| Crystal | Space group | Theory | Heat of formation [eV atom⁻¹] | experiment |
|---|---|---|---|---|
| TiGe3Si8N16 | Pm | hybrid DFT (HSE06) | -0.9 | - |
| cubic scandium pyrogermanate | #227 | DFT (r2SCAN) | -2.8 | - |
| Ca8Gd15AuO32 | C2/m | DFT (r2SCAN) | -3.3 | - |
| MnTa2O6 | P42/mnm | r2SCANh | -2.9 | - |
| monoclinic InMoO₂ | #11 | r2SCAN+rVV10 | -1.5 | - |
| trigonal beryllium carbonate | #152 | r2SCAN+rVV10 | -2.1 | BeCO3 (phase not stated): formation enthalpy = -1025.1 kJ/mol (298.15 K) |
| tetragonal CsRh₂In₂ | #129 | r2SCAN+rVV10 | -0.2 | - |
| rhombohedral Nb₃C₂ | #167 | DFT (r2SCAN) | -0.6 | - |